Simulation summary

formula	system	method	remark	result
reduced-density amorphous InGaZnO4 (ρ = 5.24 g cm⁻³)	O atom (bonded to 1 In, 1 Ga and 2 Zn at 1.86 to 2.22 Å), defect-free, quenched sample 2	r2SCAN	such values missed their lab check; a learned potential made the glass	quadrupole coupling C_Q of ¹⁷O -3.64 MHz; field-gradient asymmetry η 0.86
amorphous SiO2 with 4.1 F per nm²	Al atom (in CH3AlCl; bonded to C and Cl, and to 2 O of the surface) of reacted AlMe2Cl (split into CH3AlCl (on O) and CH3 (on Si)), coverage 0.69 per nm²	PBEsol ΔSCF on r2SCAN+rVV10 geometries	its lab check passed, but had no case like this; one small patch, and a learned potential made the glass; the surface is metastable, as it has a lower form; its calibration, in a metal, may not carry over; other products may be lower	core-level Al 2p3/2 binding energy (from the vacuum level of the adsorbate-free surface, calibrated to one measured line) 80.22 eV